Q: What does PBEsol give for BaZrO3 perovskite with 2 Y on Ba sites and 1 barium vacancy per 8 f.u. (putative ground state (lowest found), stress-free, Pmm2, pseudocubic a ≤ b ≤ c, single domain at 0 K, constant-strain (clamped) response) (remark: not checked against measurements; the cell is polar, so this may be a frozen ferroelectric's response)?
A: The effective dielectric constant along the c axis over a ±1 MV/cm field range is 35.1, the ΔPc at 1 MV/cm is 3.02 μC cm⁻² and the stored energy density U under an electric field of 1 MV/cm along c is 1.51 J/cm³.

Task: estimate the PBEsol result for anatase TiO2 with 1 Y for Ti and 1 interstitial Li in 16 formula units (lowest arrangement found, stress-free, space group P1, the ideal anatase cell's axes a ≤ b, single domain at 0 K and fixed strain) (remark: the same calculation in r2SCAN+rVV10 missed its lab check; seems to include a switch that may be irreversible; the cell is polar, so this may be a frozen ferroelectric's response).
Answer: dielectric constant along b between fields of ±1 MV/cm 102, ΔPb at 1 MV/cm (stiffer polarity) 5.71 μC cm⁻², energy-storage density W at E = 1 MV/cm (E ∥ b, stiffer polarity) 2.80 J/cm³, electric-field-induced polarisation under 1 MV/cm in the more polarisable sense of the b axis 12.10 μC cm⁻² and energy storage density at 1 MV/cm along b, in the softer direction 2.92 J/cm³

Q: What does PBEsol give for perovskite SrZrO3 with 1 La for Sr and 1 N for O in 8 formula units (lowest arrangement found, stress-free, space group Pm, pseudocubic axes a ≤ b ≤ c, single domain at 0 K and fixed strain) (remark: not checked against measurements; the cell is polar, so this may be a frozen ferroelectric's response)?
A: The effective dielectric constant along the c axis over a ±1 MV/cm field range is 42.1, the ΔPc at 1 MV/cm is 3.64 μC cm⁻² and the stored energy density U under an electric field of 1 MV/cm along c is 1.81 J/cm³.

Q: What does PBEsol give for perovskite BaZrO3 with 2 Ta for Zr and 1 Ba vacancy in 8 formula units (lowest arrangement found, stress-free, space group R-3m, pseudocubic axes a ≤ b ≤ c, single domain at 0 K and fixed strain) (remark: not checked against measurements)?
A: The effective dielectric constant along the c axis over a ±1 MV/cm field range is 64.7, the ΔPc at 1 MV/cm is 5.64 μC cm⁻² and the stored energy density U under an electric field of 1 MV/cm along c is 2.76 J/cm³.

Task: estimate the r2SCAN+rVV10 with PBEsol's Born charges and ε∞ result for rutile-structured TiO2 with V-for-Ti substitutions and Ti vacancies (4 and 1, respectively, per 16 f.u.) (lowest-energy arrangement identified, unstressed, C2, a ≤ b in the ideal rutile setting, single-domain constant-strain response at 0 K) (remark: this method missed its lab check; functionals disagree on how polar it is; seems to include a switch that may be irreversible; the cell is polar, so this may be a frozen ferroelectric's response; undoped rutile TiO2 comes out much too soft).
Answer: dielectric constant along b between fields of ±1 MV/cm 203, ΔPb at 1 MV/cm (stiffer polarity) 12.56 μC cm⁻², energy-storage density W at E = 1 MV/cm (E ∥ b, stiffer polarity) 5.70 J/cm³, electric-field-induced polarisation under 1 MV/cm in the more polarisable sense of the b axis 23.14 μC cm⁻² and energy storage density at 1 MV/cm along b, in the softer direction 5.69 J/cm³

Q: What does LDA give for Ruddlesden-Popper Ba5Zr4O13 (stress-free, space group C2/c, the ideal Ruddlesden-Popper cell's axes a ≤ b, single domain at 0 K and fixed strain) (remark: not checked against measurements; its symmetry isn't settled)?
A: The dielectric constant along b between fields of ±1 MV/cm is 47.9, the P_ind along b at 1 MV/cm is 4.15 μC cm⁻² and the energy-storage density W at E = 1 MV/cm (E ∥ b) is 2.10 J/cm³.

Q: What does r2SCAN+rVV10 with PBEsol's Born charges and ε∞ give for RP-phase Sr5Ti4O13 with 1 Sn_Ti per 2 f.u. (stress-free, space group C2, the ideal Ruddlesden-Popper cell's axes a ≤ b, single domain at 0 K and fixed strain) (remark: this method missed its lab check; functionals disagree on whether it's polar)?
A: The dielectric constant along b between fields of ±1 MV/cm is 125, the P_ind along b at 1 MV/cm is 10.98 μC cm⁻² and the energy-storage density W at E = 1 MV/cm (E ∥ b) is 4.31 J/cm³.

Q: What does r2SCAN+rVV10 with PBEsol's Born charges and ε∞ give for anatase-structured TiO2–SiO2 ordered as a (100) superlattice (2 and 1 cation planes in turn, stress-free, space group P1, the ideal anatase cell's axes, single domain at 0 K and fixed strain) (remark: this method missed its lab check)?
A: The out-of-plane εr between E = ±1 MV/cm is 26.9, the ΔP at 1 MV/cm normal to the layers, stiffer sense is 2.29 μC cm⁻², the Ue at 1 MV/cm, field normal to the layers in the stiffer sense is 1.14 J/cm³, the out-of-plane induced polarization at a field of 1 MV/cm, softer sense is 2.30 μC cm⁻² and the stored energy density at 1 MV/cm applied perpendicular to the layers, softer field sense is 1.15 J/cm³.

Q: What does LDA give for an anatase TiO2 supercell of 16 formula units with 1 Zn and 2 Ta substituting for Ti (most stable configuration found, cell and ions fully relaxed, P-4m2 symmetry, ideal anatase axes (a ≤ b), single-domain response at fixed strain, T = 0 K) (remark: the same calculation in r2SCAN+rVV10 missed its lab check)?
A: The dielectric constant along b between fields of ±1 MV/cm is 49.4, the P_ind along b at 1 MV/cm is 4.29 μC cm⁻² and the energy-storage density W at E = 1 MV/cm (E ∥ b) is 2.13 J/cm³.

Q: What does LDA give for defective CaTiO3 in the perovskite structure with 1 O vacancy and 1 Ti-site Zn per 8 f.u. (lowest-energy configuration found, zero stress, space group P1, pseudocubic axes a ≤ b ≤ c, single-domain response at 0 K and constant strain) (remark: the same calculation in r2SCAN+rVV10 missed its lab check; the cell is polar, so this may be a frozen ferroelectric's response; r2SCAN+rVV10 overestimates undoped CaTiO3's permittivity)?
A: The effective dielectric constant along the c axis over a ±1 MV/cm field range is 93.1, the P_ind (1 MV/cm, c axis, stiffer polarity) is 7.49 μC cm⁻², the stored energy density U for a 1 MV/cm field in the less polarizable sense of the c axis is 3.38 J/cm³, the field-induced polarization at 1 MV/cm along c (softer field polarity) is 8.82 μC cm⁻² and the stored energy density at 1 MV/cm along c (softer field polarity) is 3.92 J/cm³.

Task: estimate the r2SCAN+rVV10 with PBEsol's Born charges and ε∞ result for C-substituted perovskite BaTiO3 (1 C on Ti sites per 8 formula units) (SG R3m, relaxed to stress = 0, apc ≤ bpc ≤ cpc, 1 domain, 0 K, const. strain) (remark: this method missed its lab check; functionals give different forms of the perovskite cell; the cell is polar, so this may be a frozen ferroelectric's response).
Answer: effective dielectric constant along the c axis over a ±1 MV/cm field range 47.3, P_ind (1 MV/cm, c axis, stiffer polarity) 3.20 μC cm⁻², stored energy density U for a 1 MV/cm field in the less polarizable sense of the c axis 1.53 J/cm³, field-induced polarization at 1 MV/cm along c (softer field polarity) 4.99 μC cm⁻² and stored energy density at 1 MV/cm along c (softer field polarity) 2.80 J/cm³